{"formula": "monoclinic ordered Sn0.5Ge0.5As", "sg": "Cm, monoclinic", "xc": "PBEsol+D3(BJ)", "remark": "doubtful: it includes the strain energy of another functional's geometry", "alloy formation enthalpy from the C2/m parent compounds GeAs and SnAs [meV/atom]": 11.28}